Task: estimate the DFT-PBEsol result for the Zr6InC(11-20) surface (R-3) (thickness t = 12.8 Å).
Answer: work function 3.5 eV

Task: estimate the DFT-HSE06 result for Ag substituting for Mg (site 1 of 3) in K2Mg3SiP4 (C2) (1 in 9).
Answer: calculated widest gap near the Fermi level 1.706 eV and calculated gap between filled and empty levels 0.000 eV